Simulation summary

Q: What does r2SCAN+rVV10 give for a (103)-oriented surface of ordered AlSb<sub>0.5</sub>As<sub>0.5</sub> in No. 122?
A: The surface energy σ is 1.01 J/m^2.

Q: What does r²SCAN give for a (131)-oriented surface of La<sub>2</sub>O<sub>4</sub>Zn in No. 64?
A: The surface energy σ is 0.97 J/m^2.

Task: estimate the r²SCAN result for a (210)-oriented surface of cubic BaMoO<sub>3</sub>.
Answer: surface energy σ 1.47 J/m^2

Q: What does r²SCAN give for a (010)-oriented surface of As<sub>2</sub>Rb<sub>2</sub>Si in No. 72?
A: The surface energy σ is 0.18 J/m^2.

Task: estimate the r²SCAN result for a (101)-oriented surface of Cu<sub>2</sub>Si<sub>2</sub>Y in No. 139.
Answer: surface energy σ 1.69 J/m^2

Task: estimate the r²SCAN result for a (010)-oriented surface of Co<sub>7</sub>Fe<sub>3</sub> in No. 12.
Answer: surface energy σ 2.53 J/m^2

Q: What does r2SCAN+rVV10 give for a (112)-oriented surface of ordered Ga<sub>0.5</sub>Al<sub>0.5</sub>P in No. 115?
A: The surface energy σ is 1.12 J/m^2.

Q: What does r²SCAN give for the (310) surface of spinel ZnGa2O4 in Fd-3m (remark: may be polar)?
A: The surface energy σ is 1.60 J/m^2.